Simulation summary

## α-cristobalite SiO2(101) with 4.9 single silanols per nm², band of the bend of OH bonded to Si (mixed with the Si-O stretch of OH bonded to Si; the 3rd highest in wavenumber of 3 such; one mode per cell) at the reacting site after the step O-H* + SiMe2(NMe2)2 → O-SiMe(NMe2)2* + CH4, 1.6 nm² cell
rev-vdW-DF2 results
remark: such values missed their lab check in r2SCAN+rVV10; the product may have lower forms
harmonic wavenumber: 882 cm-1